Computed values

Q: What does r²SCAN+rVV10 give for CF2Ti2 (P-3m1)?
A: The shear modulus is 54.2 GPa, the Young's modulus is 135 GPa, the Poisson ratio is 0.24, the density is 4.36 g/cm³, the hydrostatic bulk modulus is 64.2 GPa and the universal anisotropy index is 2.6.

Task: estimate the r2SCAN result for GeTe2Ti6 (P-62m).
Answer: shear modulus 42.4 GPa, Young's modulus 114 GPa, Poisson ratio 0.34, density 6.31 g/cm³, hydrostatic bulk modulus 119 GPa and universal anisotropy index 0.49

Task: estimate the r2SCAN result for Au3InMg4Sr2 (P-4m2).
Answer: shear modulus 11.0 GPa, Young's modulus 30.8 GPa, Poisson ratio 0.40, density 6.61 g/cm³, hydrostatic bulk modulus 49.3 GPa and universal anisotropy index 0.35

Task: estimate the r²SCAN+rVV10 result for Au3CsRb2Sb2 (R-3m).
Answer: shear modulus 10.5 GPa, Young's modulus 27.1 GPa, Poisson ratio 0.30, density 7.14 g/cm³, hydrostatic bulk modulus 21.8 GPa and universal anisotropy index 0.84

Q: What does r2SCAN give for AgAu5Bi (P4/mmm)?
A: The shear modulus is 18.1 GPa, the Young's modulus is 51.4 GPa, the Poisson ratio is 0.42, the density is 15.2 g/cm³, the hydrostatic bulk modulus is 106 GPa and the universal anisotropy index is 1.4.

Q: What does r2SCAN give for Zr3CN2 (C2/c)?
A: The shear modulus is 173 GPa, the Young's modulus is 423 GPa, the Poisson ratio is 0.22, the density is 7.00 g/cm³, the hydrostatic bulk modulus is 251 GPa and the universal anisotropy index is 0.08.

Q: What does r2SCAN give for Ta5Ru6Sb (Immm)?
A: The shear modulus is 97.6 GPa, the Young's modulus is 260 GPa, the Poisson ratio is 0.33, the density is 14.3 g/cm³, the hydrostatic bulk modulus is 261 GPa and the universal anisotropy index is 0.09.

Task: estimate the r2SCAN result for AlMn8W3 (P3m1).
Answer: shear modulus 105 GPa, Young's modulus 244 GPa, Poisson ratio 0.17, density 10.7 g/cm³, hydrostatic bulk modulus 121 GPa and universal anisotropy index 0.07